Computed values

Task: estimate the r2SCAN+rVV10 result for HgAgTlTeSe (Pnma, orthorhombic).
Answer: magnetic moment 0.00 μB per atom

Task: estimate the r²SCAN result for η-carbide Ni6W6C.
Answer: magnetic moment 0.00 μB per atom

Q: What does r2SCAN+U give for PtNiLi2O4 (P2/m, monoclinic)?
A: The magnetic moment is 0.00 μB per atom.

Q: What does r2SCAN+rVV10 give for CuMn2ReH6 (Fm-3m, cubic)?
A: The magnetic moment is 0.00 μB per atom.

Q: What does GGA-PBE give for α-diplatinum silicide?
A: The magnetic moment is 0.00 μB per atom.

Q: What does r²SCAN give for CdMgLu (P63/mmc, hexagonal)?
A: The magnetic moment is 0.00 μB per atom.

Q: What does r²SCAN give for CrTiO5P (C2/c, monoclinic)?
A: The magnetic moment is 0.38 μB per atom.

Task: estimate the vdW-DF-cx result for HfGeTe4 (Cmc21, orthorhombic).
Answer: magnetic moment 0.00 μB per atom